Computed values

[DD-RSH-CAM] InGa2N3 (I-4m2) (remark: doubtful: the k-mesh, or the interpolation on it, may be too coarse): theoretical smallest direct gap = 1.807 eV
[PET-OMat-S+D3(BJ) (machine-learned potential)] ordered In0.125Ga0.875Sb (R3m): volume = 29.6 Å³ per atom